Simulation summary

r2SCAN with the coupling to phonons gives tantalum molybdenum sulfide (TaMo₂S₆) in P6₃/mcm a Sommerfeld coefficient γ in r2SCAN of 11.27 mJ/(mol K²).
r2SCAN with the coupling to phonons predicts that C₄Na₃S in Immm has a Sommerfeld coefficient γ in r2SCAN of 5.40 mJ/(mol K²).
r2SCAN with the coupling to phonons predicts that the Ba-Au compound BaAu in Cmcm has a Sommerfeld coefficient γ in r2SCAN of 4.88 mJ/(mol K²).
r2SCAN with the coupling to phonons gives the Li-La-Mg compound LiLa₂Mg₃ in R-3m a Sommerfeld coefficient γ in r2SCAN of 17.30 mJ/(mol K²).
r2SCAN with the coupling to phonons predicts that the Ba-Sn compound BaSn in Cmcm has a Sommerfeld coefficient γ in r2SCAN of 1.33 mJ/(mol K²).
r2SCAN with the coupling to phonons predicts that the V-W-Mo compound V₃W₆Mo₂ in C2/m has a Sommerfeld coefficient γ in r2SCAN of 13.17 mJ/(mol K²).
r2SCAN with the coupling to phonons predicts that N₃SiTi₄ in P6₃/mmc has a Sommerfeld coefficient γ in r2SCAN of 12.99 mJ/(mol K²).
r2SCAN with the coupling to phonons predicts that the Li-La-Mg compound LiLaMg₂ in F-43m has a Sommerfeld coefficient γ in r2SCAN of 3.20 mJ/(mol K²).
r2SCAN with the coupling to phonons predicts that zirconium niobium nitride (ZrNbN) in P4/nmm has a Sommerfeld coefficient γ in r2SCAN of 4.70 mJ/(mol K²).